Within r²SCAN+rVV10, an isolated HfO$_2$(100) slab of 8 cation layers cleaved from the bulk polar orthorhombic Pmn21 phase (indexed on a 3.4 × 5.1 × 3.8 Å cell, with 2 H2O taken up on each face per 39 Å² cell) (remark: not checked against measurements) is found to have a mean bond length in cation layer 1 (counted from the surface, mean of both faces) of 2.077 Å, a mean bond length in cation layer 2 (counted from the surface, mean of both faces) of 2.131 Å, a mean bond length in cation layer 3 (counted from the surface, mean of both faces) of 2.131 Å and a mean bond length in cation layer 4 (counted from the surface, mean of both faces) of 2.128 Å.